Relaxed structures from a DFT study of these cases:
- an N vacancy with added Cl near the interface of Si3N4 on the polar faces of Al0.25Ga0.75N
- an N vacancy near the interface of Si3N4 on the polar faces of Al0.25Ga0.75N

They can include metastable forms and reference structures, such as a clean host or a free molecule. Learned potentials proposed many of the starting structures, and made any amorphous part.

A periodic cell (Al20ClGa55H21N145Si50, charge +1, net moment 1 μB), relaxed in r2SCAN:
292
Lattice="11.4786 0 0 -0.4415 11.4701 0 -0.3003 -0.2072 23.7841" pbc="T T T"
H 7.29 10.308 0.012
N 10.197 1.199 0.466
N 0.04 6.631 0.541
N 9.172 4.407 0.677
N 6.992 1.981 0.764
N 3.832 2.716 0.83
N 0.747 3.522 0.838
N 6.09 5.026 0.762
N 2.132 8.896 0.824
N 10.567 9.679 0.806
N 4.303 11.083 0.772
N 1.64 0.415 0.931
N 3.106 5.804 0.931
N 8.307 7.369 0.914
N 5.249 8.041 0.895
N 7.473 10.422 0.998
Ga 8.74 2.497 1.234
Al 0.409 1.677 1.341
Ga 10.142 7.858 1.325
Al 9.256 10.965 1.301
Ga 6.54 0.278 1.407
Ga 3.362 0.895 1.428
Ga 5.691 3.186 1.387
Ga 2.581 4.099 1.448
Ga 10.95 4.871 1.396
Ga 7.835 5.571 1.439
Al 4.767 6.27 1.438
Ga 1.798 7.048 1.359
Al 0.847 10.185 1.395
Ga 6.99 8.631 1.531
Ga 3.909 9.329 1.478
N 8.798 2.513 3.237
N 9.24 10.935 3.218
N 0.368 1.753 3.253
N 5.674 3.319 3.344
N 10.974 4.842 3.305
N 10.114 7.838 3.284
N 0.874 10.073 3.307
N 6.539 0.206 3.354
N 3.505 0.954 3.369
N 2.588 4.053 3.393
N 7.835 5.544 3.36
N 4.837 6.327 3.359
N 1.749 7.108 3.356
N 6.959 8.61 3.438
N 3.913 9.318 3.402
Ga 1.698 0.447 3.892
Ga 10.109 1.242 3.92
Ga 7.008 2.011 3.917
Ga 0.818 3.513 3.948
Ga 9.211 4.281 3.936
Al 3.057 5.825 3.906
Ga 10.561 9.646 3.911
Ga 7.465 10.434 3.945
Ga 3.917 2.751 3.973
Al 6.098 5.053 3.961
Ga -0.018 6.604 3.973
Ga 8.341 7.339 3.96
Al 5.228 8.076 3.997
Al 2.156 8.852 3.97
Ga 4.358 11.142 4.016
N 6.125 5.037 5.849
N 3.024 5.837 5.833
N 1.719 0.466 5.86
N 10.116 1.23 5.87
N 7.006 1.956 5.888
N 3.919 2.748 5.917
N 0.797 3.537 5.903
N 9.27 4.293 5.887
N -0.005 6.547 5.929
N 8.35 7.352 5.901
N 5.211 8.126 5.879
N 2.195 8.844 5.869
N 10.558 9.644 5.867
N 7.437 10.454 5.896
N 4.39 11.127 5.97
Al 6.568 0.213 6.515
Ga 3.477 0.962 6.543
Ga 0.405 1.73 6.532
Ga 8.779 2.492 6.497
Ga 5.691 3.253 6.522
Ga 2.592 4.045 6.5
Al 11.002 4.786 6.494
Ga 7.892 5.544 6.476
Ga 4.797 6.317 6.499
Al 1.752 7.091 6.459
Ga 10.133 7.857 6.494
Ga 6.993 8.648 6.477
Al 3.918 9.366 6.505
Ga 0.874 10.148 6.49
Ga 9.224 10.921 6.503
N 6.568 0.218 8.421
N 8.779 2.496 8.442
N 11.016 4.763 8.397
N 7.852 5.535 8.424
N 1.77 7.092 8.354
N 6.967 8.631 8.427
N 3.956 9.332 8.402
N 0.919 10.203 8.449
N 9.235 10.92 8.447
N 3.459 1.003 8.511
N 0.447 1.687 8.504
N 5.659 3.28 8.488
N 2.64 4.002 8.466
N 4.859 6.315 8.465
N 10.133 7.873 8.453
Ga 0.022 6.559 8.948
Ga 8.307 7.349 8.945
Ga 9.226 4.29 9.017
Al 6.129 5.026 9.035
Al 5.248 8.093 9.012
Ga 10.625 9.713 9.032
Al 1.757 0.455 9.135
Ga 10.114 1.232 9.101
Ga 7.009 1.992 9.094
Al 3.928 2.754 9.085
Ga 0.875 3.494 9.104
Ga 3.059 5.804 9.065
Ga 2.188 8.86 9.079
Ga 7.462 10.417 9.077
Ga 4.348 11.14 9.054
N 6.159 5.011 10.94
N 0.049 6.592 10.914
N 8.359 7.378 10.894
N 5.244 8.091 10.908
N 10.101 1.302 11.033
N 3.929 2.767 10.991
N 9.227 4.304 10.962
N 3.004 5.829 11.018
N 10.689 9.686 10.978
N 7.474 10.421 11.036
N 4.303 11.061 11.004
N 1.728 0.457 11.075
N 7.066 1.986 11.073
N 0.852 3.485 11.106
Ga 10.164 7.892 11.145
N 2.224 8.797 11.062
Ga 11.009 4.832 11.491
Ga 7.896 5.611 11.523
Ga 4.814 6.28 11.541
Ga 7.01 8.629 11.537
Ga 6.519 0.168 11.621
Al 0.373 1.696 11.642
Al 8.817 2.551 11.607
Ga 5.694 3.234 11.625
Al 1.732 7.065 11.639
Al 3.961 9.284 11.575
Ga 3.515 0.974 11.684
Ga 2.625 4.046 11.762
Ga 0.965 10.119 11.795
Ga 9.268 10.964 11.779
H 0.288 1.596 13.226
H 3.799 1.179 13.3
N 6.053 0.03 13.445
N 8.928 2.983 13.424
N 6.889 8.29 13.442
N 10.839 5.23 13.45
N 8.164 5.828 13.46
N 4.976 6.134 13.455
Cl 10.124 8.282 13.547
N 2.916 4.283 13.65
N 1.512 7.129 13.552
N 4.041 8.756 13.554
N 5.529 3.191 13.688
N 1.509 9.821 13.816
H -0.019 4.486 13.882
H 4.288 9.697 13.917
N 8.905 0.132 13.992
H 6.496 3.398 13.957
Si 9.179 4.585 13.95
Si 8.126 7.368 14.104
Si 5.394 7.651 14.051
Si 4.52 4.669 14.198
H 0.406 2.647 14.29
Si 0.072 6.643 14.253
Si 2.409 8.411 14.329
Si 5.465 1.367 14.421
H 9.241 11.073 14.406
Si 6.878 11.288 14.572
Si 8.741 1.782 14.654
N 0.511 3.409 14.984
Si 2.151 3.878 15.111
Si 0.846 10.622 15.11
N 7.112 1.497 15.188
N 1.459 0.823 15.388
N 9.218 4.381 15.615
N 10.626 10.646 15.558
N 3.343 2.721 15.697
N 8.42 7.852 15.733
N 4.573 0.435 15.781
N 10.037 1.874 15.841
N 5.654 7.673 15.759
N 6.517 10.201 15.812
N 4.674 4.832 15.933
N -0.373 6.774 15.903
N 2.786 8.062 16.008
Si 10.602 3.468 16.055
Si -0.169 0.81 16.162
Si 2.963 1.169 16.162
H 9.053 5.152 16.247
N 1.917 5.256 16.23
Si 6.979 8.631 16.324
Si 4.504 3.339 16.838
Si 9.787 7.584 16.781
Si 4.339 7.934 16.772
N 1.26 10.033 16.751
Si 5.203 10.877 16.806
H 6.362 2.054 16.91
Si 3.42 5.396 17.044
Si 0.496 5.713 17.074
Si -0.385 10.205 17.172
N 4.211 9.571 17.422
N 11.067 4.201 17.5
Si 2.477 9.177 17.473
N 5.648 2.356 17.586
H 6.8 6.045 17.688
N 2.531 1.367 17.8
N 10.281 8.912 17.8
N -0.177 0.313 17.883
N 9.384 6.425 17.947
N 6.822 0.127 18.043
N 3.448 4.008 18.04
N 4.023 6.698 17.953
N 7.064 8.771 18.022
H 1.955 0.644 18.204
H 8.729 2.135 18.513
N 0.591 6.741 18.466
Si 7.905 5.987 18.658
Si 7.341 10.37 18.75
Si 2.636 2.741 18.802
Si 10.04 3.874 18.945
Si 5.886 1.284 19.017
N 9.616 2.2 19.008
N 8.338 4.426 19.2
Si 10.548 6.506 19.249
N 2.073 8.85 19.2
Si 10.335 0.68 19.303
N 8.952 10.665 19.371
Si 10.084 9.296 19.514
Si 6.479 8.125 19.59
Si 4.254 6.275 19.683
N 4.948 -0.061 19.81
N 1.268 3.032 19.834
Si 1.59 7.271 19.822
N 3.787 2.31 19.976
N 5.406 4.904 20.008
N 10.908 4.976 19.952
N 2.547 5.86 20.142
N 7.481 6.862 20.105
N 4.869 7.921 20.127
N 6.377 2.478 20.233
N 9.877 7.768 20.177
N 6.612 9.755 20.181
Si 7.093 4.04 20.301
N 2.116 0.322 20.369
Si 1.693 10.069 20.448
Si 1.109 4.654 20.489
N -0.054 9.889 20.464
Si 4.873 3.375 20.611
Si 3.749 0.748 20.651
Si 4.755 9.742 20.662
Si 1.105 1.597 20.92
N 10.968 0.929 21.009
H -0.414 10.704 20.979
Si 8.675 7.373 21.335
N 0.686 7.372 21.425
H 0.146 8.238 21.385
N 3.114 9.878 21.535
Si 7.238 10.101 21.778
N 8.347 0.288 22.016
N 7.337 4.323 22.033
N 0.761 4.834 22.195
N 9.533 6.033 22.222
N 8.186 8.751 22.174
N 4.055 0.947 22.326
N 4.493 3.654 22.266
N 5.508 10.15 22.262
H 7.545 0.834 22.355
Si 9.79 1.256 22.383
N 1.654 2.3 22.398
N 10.097 3.038 22.375
H 5.463 6.142 22.388
Si -0.177 6.245 22.514
Si 8.947 4.404 22.689
Si 5.754 4.753 22.797
Si 4.032 10.834 22.812
Si 3.412 2.418 22.897
Si 0.357 3.352 22.902
H 1.909 8.668 23.586
H 10.216 9.447 23.566
H 7.948 7.316 23.688
H 4.98 7.892 23.658

A periodic cell (Al20ClGa55H21N145Si50, charge +1, net moment 1 μB), relaxed in r2SCAN:
292
Lattice="11.4786 0 0 -0.4415 11.4701 0 -0.3003 -0.2072 23.7841" pbc="T T T"
H 7.263 10.316 0.018
N 10.196 1.196 0.471
N 0.04 6.627 0.547
N 9.174 4.404 0.682
N 6.989 1.979 0.775
N 3.83 2.713 0.834
N 0.748 3.518 0.84
N 6.089 5.025 0.767
N 2.126 8.895 0.832
N 10.562 9.677 0.811
N 4.303 11.077 0.78
N 1.636 0.414 0.94
N 3.101 5.804 0.942
N 8.303 7.367 0.918
N 5.244 8.04 0.901
N 7.466 10.421 1.002
Ga 8.74 2.495 1.234
Al 0.404 1.675 1.347
Ga 10.138 7.856 1.326
Al 9.249 10.965 1.302
Ga 6.536 0.278 1.416
Ga 3.359 0.892 1.43
Ga 5.687 3.187 1.39
Ga 2.578 4.096 1.449
Ga 10.951 4.869 1.399
Ga 7.834 5.57 1.44
Al 4.764 6.269 1.44
Ga 1.792 7.048 1.367
Al 0.84 10.185 1.4
Ga 6.986 8.63 1.534
Ga 3.902 9.326 1.486
N 8.79 2.516 3.243
N 9.229 10.938 3.222
N 0.359 1.756 3.261
N 5.664 3.322 3.348
N 10.966 4.847 3.31
N 10.104 7.843 3.287
N 0.862 10.076 3.313
N 6.528 0.209 3.363
N 3.493 0.956 3.375
N 2.578 4.056 3.397
N 7.826 5.548 3.364
N 4.827 6.33 3.363
N 1.737 7.113 3.365
N 6.949 8.613 3.444
N 3.9 9.32 3.411
Ga 1.686 0.448 3.898
Ga 10.098 1.244 3.923
Ga 6.998 2.015 3.917
Ga 9.202 4.286 3.938
Al 3.045 5.829 3.907
Ga 10.548 9.651 3.914
Ga 7.455 10.436 3.95
Ga 3.905 2.755 3.973
Ga 0.807 3.518 3.951
Al 6.088 5.057 3.961
Ga -0.03 6.611 3.979
Ga 8.333 7.344 3.964
Al 5.217 8.078 4
Al 2.141 8.857 3.979
Ga 4.345 11.144 4.019
N 6.109 5.045 5.849
N 3.005 5.846 5.836
N 1.7 0.469 5.873
N 10.1 1.235 5.877
N 6.989 1.962 5.891
N 3.901 2.755 5.918
N 0.78 3.547 5.908
N 9.254 4.303 5.891
N -0.027 6.563 5.938
N 8.339 7.364 5.908
N 5.194 8.132 5.882
N 2.171 8.856 5.882
N 10.539 9.657 5.872
N 7.421 10.46 5.905
N 4.372 11.133 5.974
Al 6.549 0.219 6.513
Ga 3.459 0.97 6.543
Ga 0.389 1.74 6.533
Ga 8.762 2.501 6.491
Ga 5.672 3.262 6.519
Ga 2.576 4.054 6.501
Al 10.986 4.801 6.499
Ga 7.874 5.558 6.474
Ga 4.778 6.322 6.5
Al 1.732 7.099 6.466
Ga 10.117 7.878 6.511
Ga 6.975 8.651 6.479
Al 3.899 9.371 6.505
Ga 0.845 10.154 6.512
Ga 9.207 10.927 6.509
N 6.542 0.222 8.422
N 8.758 2.507 8.438
N 10.998 4.789 8.401
N 7.828 5.557 8.418
N 1.744 7.102 8.361
N 6.943 8.636 8.432
N 3.93 9.337 8.399
N 3.432 1.012 8.511
N 0.422 1.702 8.51
N 5.637 3.29 8.485
N 2.62 4.011 8.466
N 4.835 6.32 8.465
N 10.113 7.919 8.476
N 0.87 10.208 8.485
N 9.205 10.935 8.463
Ga 9.2 4.311 8.995
Al 6.108 5.036 9.037
Ga -0.012 6.594 8.965
Ga 8.297 7.364 8.962
Al 5.222 8.095 9.012
Ga 4.316 11.145 9.045
Al 1.732 0.467 9.143
Ga 10.091 1.251 9.085
Ga 6.983 2.003 9.079
Al 3.906 2.765 9.089
Ga 0.857 3.514 9.103
Ga 3.034 5.813 9.069
Ga 2.164 8.869 9.081
Ga 10.579 9.744 9.101
Ga 7.428 10.416 9.062
N 9.195 4.316 10.924
N 6.138 5.012 10.941
N 0.005 6.644 10.916
N 8.339 7.39 10.898
N 5.213 8.09 10.906
N 10.073 1.31 11.035
N 3.907 2.778 10.996
N 2.973 5.842 11.018
N 7.434 10.41 11.035
N 4.27 11.061 10.99
N 1.701 0.47 11.075
N 7.042 1.984 11.056
N 0.828 3.5 11.102
N 2.188 8.821 11.054
N 10.58 9.793 11.115
Ga 10.125 7.928 11.282
Ga 10.972 4.864 11.461
Ga 7.877 5.618 11.533
Ga 6.973 8.605 11.548
Ga 6.468 0.173 11.585
Al 0.36 1.716 11.633
Al 8.785 2.583 11.567
Ga 5.674 3.234 11.627
Ga 4.785 6.274 11.553
Al 1.699 7.089 11.644
Al 3.935 9.285 11.582
Ga 3.489 0.982 11.695
Ga 9.13 11.044 11.717
Ga 2.606 4.063 11.778
Ga 0.965 10.141 11.829
H 0.232 1.516 13.21
H 3.757 1.135 13.282
N 6.083 -0.012 13.414
N 8.925 2.957 13.379
N 10.837 5.109 13.394
N 6.897 8.274 13.445
N 8.169 5.811 13.453
N 4.989 6.107 13.459
N 1.524 7.168 13.509
N 4.056 8.744 13.548
Cl 10.033 8.326 13.557
N 5.56 3.145 13.715
H -0.109 4.271 13.687
N 2.927 4.275 13.669
N 9.007 0.009 13.789
N 1.543 9.84 13.799
H 6.531 3.381 13.948
Si 9.191 4.564 13.926
H 4.31 9.679 13.917
Si 8.182 7.369 14.086
Si 5.409 7.628 14.053
Si 4.534 4.646 14.222
Si 2.414 8.4 14.309
H 9.312 11.005 14.347
Si 5.567 1.329 14.431
H 0.477 2.535 14.389
Si 0.47 6.188 14.423
Si 6.945 11.19 14.486
Si 8.813 1.728 14.561
N 7.231 1.39 15.128
N 0.546 3.298 15.074
Si 2.136 3.916 15.144
Si 0.878 10.602 15.112
N 1.51 0.794 15.383
N 10.651 10.646 15.534
N 9.22 4.339 15.592
N 3.359 2.74 15.706
N 8.434 7.794 15.743
N 4.641 0.451 15.762
N 10.05 1.82 15.782
N 5.668 7.659 15.756
N 6.591 10.172 15.789
N -0.328 6.712 15.912
N 4.717 4.825 15.952
N 2.802 8.046 16
Si -0.122 0.807 16.146
Si 3.008 1.178 16.143
Si 10.597 3.43 16.058
H 9.055 5.12 16.213
Si 7.012 8.587 16.325
N 1.964 5.217 16.362
N 1.265 10.005 16.747
Si 4.546 3.32 16.835
Si 9.835 7.534 16.755
Si 4.356 7.925 16.766
Si 5.259 10.863 16.785
H 6.431 2.035 16.923
Si 3.485 5.373 17.102
Si 0.498 5.683 17.119
Si -0.385 10.19 17.154
N 4.232 9.575 17.39
N 11.047 4.162 17.512
Si 2.494 9.164 17.462
N 5.705 2.344 17.575
H 6.816 6.032 17.691
N 2.586 1.345 17.792
N 10.29 8.892 17.782
N -0.161 0.306 17.866
N 6.848 0.109 18.036
N 9.405 6.409 17.956
N 4.075 6.7 17.973
N 7.068 8.757 18.023
N 3.536 3.976 18.078
H 2.021 0.613 18.195
H 8.722 2.111 18.524
N 0.596 6.723 18.503
Si 7.924 5.978 18.658
Si 7.364 10.352 18.748
Si 2.678 2.718 18.805
Si 5.91 1.269 19.019
N 9.613 2.177 19.01
Si 10.039 3.854 18.951
N 8.345 4.415 19.21
N 2.102 8.838 19.196
Si 10.351 0.665 19.292
Si 10.553 6.487 19.268
N 8.975 10.648 19.362
Si 10.105 9.276 19.495
Si 6.495 8.117 19.594
Si 4.278 6.276 19.706
N 4.976 -0.074 19.817
N 1.301 3.022 19.828
Si 1.606 7.262 19.832
N 3.811 2.285 19.991
N 5.425 4.899 20.034
N 10.915 4.95 19.963
N 2.57 5.854 20.148
N 7.496 6.852 20.108
N 4.89 7.92 20.149
N 6.394 2.47 20.236
N 9.892 7.76 20.186
N 6.636 9.747 20.185
Si 7.102 4.036 20.309
N 2.136 0.311 20.367
N -0.033 9.877 20.443
Si 1.712 10.058 20.438
Si 1.123 4.641 20.488
Si 4.888 3.362 20.618
Si 3.77 0.726 20.662
Si 4.777 9.733 20.67
Si 1.123 1.587 20.914
N 10.984 0.923 21.003
H -0.398 10.687 20.963
Si 8.686 7.366 21.339
N 0.704 7.368 21.441
H 0.16 8.231 21.395
N 3.132 9.875 21.535
Si 7.255 10.09 21.784
N 8.363 0.278 22.014
N 7.345 4.316 22.043
N 0.775 4.825 22.198
N 9.543 6.025 22.227
N 8.197 8.739 22.188
H 7.557 0.828 22.337
N 4.065 0.936 22.338
N 4.501 3.644 22.272
N 5.525 10.144 22.271
Si 9.802 1.251 22.377
N 1.661 2.29 22.399
N 10.104 3.031 22.378
H 5.468 6.14 22.397
Si -0.165 6.237 22.518
Si 8.955 4.399 22.694
Si 5.759 4.749 22.798
Si 4.045 10.824 22.818
Si 3.418 2.409 22.899
Si 0.365 3.343 22.902
H 1.902 8.666 23.594
H 10.209 9.445 23.571
H 7.944 7.321 23.691
H 4.974 7.894 23.664

A periodic cell (Al20ClGa55H21N145Si50), relaxed in r2SCAN:
292
Lattice="11.4786 0 0 -0.4415 11.4701 0 -0.3003 -0.2072 23.7841" pbc="T T T"
H 7.284 10.308 0.01
N 10.198 1.198 0.47
N 0.041 6.627 0.543
N 9.174 4.405 0.68
N 6.992 1.978 0.771
N 3.833 2.713 0.832
N 0.75 3.52 0.839
N 6.092 5.024 0.766
N 2.131 8.892 0.822
N 10.566 9.676 0.805
N 4.306 11.077 0.77
N 1.64 0.412 0.935
N 3.106 5.799 0.934
N 8.306 7.365 0.914
N 5.247 8.036 0.894
N 7.471 10.419 0.995
Ga 8.742 2.495 1.234
Al 0.408 1.675 1.341
Ga 10.142 7.853 1.321
Al 9.253 10.963 1.298
Ga 6.539 0.275 1.408
Ga 3.365 0.891 1.424
Ga 5.69 3.185 1.389
Ga 2.581 4.094 1.449
Ga 10.951 4.868 1.395
Ga 7.836 5.567 1.44
Al 4.767 6.265 1.44
Ga 1.796 7.043 1.358
Al 0.845 10.181 1.393
Ga 6.989 8.628 1.526
Ga 3.907 9.325 1.476
N 8.794 2.509 3.24
N 9.235 10.931 3.216
N 0.365 1.751 3.254
N 5.67 3.315 3.347
N 10.97 4.837 3.305
N 10.11 7.834 3.28
N 0.872 10.067 3.305
N 6.534 0.201 3.355
N 3.503 0.949 3.368
N 2.583 4.049 3.396
N 7.831 5.538 3.361
N 4.832 6.321 3.361
N 1.745 7.102 3.354
N 6.954 8.605 3.434
N 3.909 9.312 3.401
Ga 1.695 0.443 3.89
Ga 10.105 1.237 3.92
Ga 7.003 2.006 3.919
Ga 9.207 4.278 3.941
Al 3.051 5.82 3.912
Ga 10.556 9.642 3.908
Ga 7.46 10.427 3.946
Ga 3.911 2.747 3.976
Ga 0.813 3.511 3.953
Al 6.093 5.049 3.965
Ga -0.022 6.599 3.973
Ga 8.336 7.334 3.958
Al 5.224 8.07 3.999
Al 2.152 8.844 3.971
Ga 4.352 11.135 4.017
N 3.013 5.832 5.837
N 1.713 0.463 5.857
N 10.109 1.224 5.869
N 6.998 1.947 5.89
N 3.909 2.743 5.918
N 0.788 3.534 5.908
N 9.262 4.289 5.892
N 6.117 5.033 5.851
N -0.013 6.541 5.923
N 8.342 7.347 5.894
N 5.205 8.117 5.879
N 2.19 8.833 5.868
N 10.552 9.642 5.86
N 7.427 10.444 5.897
N 4.381 11.118 5.969
Al 6.557 0.203 6.518
Ga 3.471 0.956 6.548
Ga 0.398 1.726 6.535
Ga 8.771 2.487 6.5
Ga 5.682 3.248 6.526
Ga 2.583 4.041 6.511
Al 10.994 4.787 6.507
Ga 7.884 5.544 6.486
Ga 4.785 6.31 6.51
Al 1.737 7.083 6.472
Ga 10.125 7.852 6.489
Ga 6.987 8.633 6.485
Al 3.912 9.355 6.511
Ga 0.871 10.142 6.485
Ga 9.214 10.914 6.5
N 6.552 0.203 8.422
N 8.77 2.484 8.441
N 11.003 4.771 8.406
N 7.841 5.538 8.426
N 1.742 7.082 8.367
N 10.123 7.878 8.428
N 6.96 8.611 8.431
N 3.949 9.317 8.402
N 0.92 10.194 8.433
N 9.217 10.911 8.444
N 3.45 0.995 8.512
N 0.434 1.684 8.507
N 5.648 3.272 8.485
N 2.627 3.997 8.473
N 4.839 6.305 8.47
Ga 9.209 4.286 9.024
Al 6.117 5.021 9.042
Ga -0.018 6.577 8.993
Ga 8.324 7.347 8.982
Al 5.24 8.078 9.028
Ga 10.623 9.694 9.006
Al 1.745 0.444 9.136
Ga 10.104 1.222 9.091
Ga 6.995 1.982 9.092
Al 3.915 2.748 9.095
Ga 0.859 3.498 9.116
Ga 3.034 5.802 9.09
Ga 2.18 8.846 9.09
Ga 7.439 10.393 9.067
Ga 4.331 11.123 9.067
N 9.199 4.27 10.947
N 6.138 4.997 10.934
N -0.016 6.615 10.945
N 8.37 7.37 10.911
N 5.232 8.073 10.916
N 10.69 9.743 10.919
N 10.089 1.264 11.049
N 3.912 2.76 10.994
N 2.964 5.831 11.04
N 7.446 10.39 11.034
N 4.287 11.035 11.013
N 1.716 0.451 11.064
N 7.046 1.965 11.061
N 0.828 3.479 11.11
N 2.208 8.78 11.063
Ga 10.138 7.948 11.365
Ga 10.965 4.828 11.516
Ga 6.491 0.158 11.624
Al 0.374 1.691 11.642
Al 8.788 2.532 11.614
Ga 5.678 3.223 11.629
Ga 7.876 5.595 11.559
Ga 4.79 6.261 11.557
Ga 6.998 8.58 11.594
Al 3.947 9.25 11.611
Ga 9.207 10.938 11.623
Ga 3.497 0.962 11.703
Al 1.668 7.058 11.693
Ga 2.605 4.043 11.782
Ga 0.982 10.112 11.795
H 0.263 1.522 13.221
H 3.701 1.138 13.29
Cl 9.668 9.293 13.309
N 6.069 0.067 13.45
N 8.876 2.951 13.414
N 10.79 5.117 13.437
N 8.09 5.759 13.463
N 4.98 6.092 13.455
N 6.973 8.201 13.459
N 1.307 7.157 13.553
N 4.031 8.675 13.558
N 5.529 3.161 13.702
N 2.914 4.27 13.663
N 1.534 9.842 13.815
N 8.911 0.197 13.944
H 6.5 3.396 13.94
H -0.017 4.454 13.863
Si 9.143 4.547 13.931
Si 8.447 7.365 14.032
H 4.227 9.604 13.967
Si -0.328 6.761 14.138
Si 5.474 7.591 14.05
Si 4.522 4.648 14.211
H 0.424 2.632 14.342
Si 2.328 8.342 14.322
H 9.242 11.177 14.406
Si 5.514 1.38 14.466
Si 6.901 11.289 14.561
Si 8.736 1.806 14.674
N 0.53 3.382 15.038
Si 2.152 3.894 15.135
Si 0.866 10.629 15.118
N 7.127 1.486 15.24
N 1.485 0.831 15.396
N 9.194 4.348 15.606
N 10.648 10.678 15.584
N 3.361 2.731 15.713
N 8.478 7.873 15.722
N 4.596 0.444 15.789
N 10.044 1.877 15.85
N 5.678 7.655 15.763
N 6.545 10.193 15.794
N 4.69 4.829 15.945
N -0.39 6.776 15.909
N 2.785 8.049 16.008
Si 10.599 3.48 16.064
Si -0.143 0.833 16.176
Si 2.985 1.176 16.166
H 9.008 5.139 16.208
N 1.936 5.25 16.259
Si 7.024 8.607 16.282
Si 9.806 7.588 16.781
Si 4.353 7.928 16.751
N 1.279 10.043 16.759
Si 5.227 10.862 16.793
H 6.378 2.051 16.918
Si 4.522 3.342 16.853
Si 0.498 5.75 17.038
Si 3.432 5.394 17.057
Si -0.367 10.219 17.184
N 4.225 9.565 17.406
N 11.061 4.222 17.501
Si 2.49 9.165 17.46
N 5.669 2.358 17.598
H 6.801 6.048 17.703
N 2.559 1.367 17.809
N 10.309 8.922 17.818
N -0.151 0.332 17.903
N 6.837 0.119 18.039
N 9.384 6.443 17.968
N 4.039 6.701 17.955
N 7.079 8.771 18.003
N 3.477 4.01 18.064
H 1.98 0.643 18.208
H 8.743 2.144 18.512
N 0.599 6.744 18.471
Si 7.914 5.995 18.664
Si 7.362 10.362 18.736
Si 2.649 2.745 18.807
Si 10.049 3.889 18.937
Si 5.909 1.277 19.014
N 9.624 2.21 19.018
N 8.342 4.431 19.207
Si 10.556 6.515 19.248
N 2.089 8.853 19.2
Si 10.345 0.689 19.306
N 8.965 10.673 19.378
Si 10.102 9.301 19.517
Si 6.49 8.129 19.569
Si 4.263 6.281 19.679
N 4.962 -0.056 19.813
N 1.273 3.034 19.834
Si 1.598 7.273 19.815
N 3.781 2.317 20.002
N 5.416 4.907 20.023
N 10.912 4.984 19.961
N 2.558 5.864 20.146
N 7.485 6.87 20.113
N 4.883 7.927 20.125
N 6.383 2.478 20.239
N 9.893 7.776 20.192
N 6.627 9.756 20.173
Si 7.098 4.042 20.301
N 2.129 0.322 20.375
Si 1.706 10.068 20.446
Si 1.113 4.66 20.483
N -0.038 9.891 20.479
Si 4.88 3.377 20.615
Si 3.76 0.751 20.654
Si 4.77 9.74 20.656
Si 1.116 1.599 20.918
N 10.978 0.935 21.017
H -0.396 10.705 20.995
Si 8.681 7.381 21.334
N 0.7 7.375 21.435
H 0.159 8.24 21.393
N 3.128 9.877 21.536
Si 7.25 10.101 21.77
N 8.356 0.29 22.016
N 7.343 4.321 22.038
N 0.769 4.834 22.196
N 9.536 6.036 22.229
N 8.195 8.756 22.184
H 7.551 0.836 22.348
N 4.065 0.945 22.332
N 4.503 3.654 22.274
N 5.523 10.152 22.259
Si 9.798 1.26 22.378
N 1.662 2.3 22.401
N 10.103 3.04 22.381
H 5.472 6.145 22.397
Si -0.171 6.245 22.509
Si 8.953 4.407 22.689
Si 5.762 4.753 22.797
Si 4.043 10.83 22.806
Si 3.418 2.417 22.896
Si 0.365 3.353 22.901
H 1.907 8.662 23.584
H 10.21 9.443 23.565
H 7.948 7.31 23.686
H 4.977 7.884 23.657
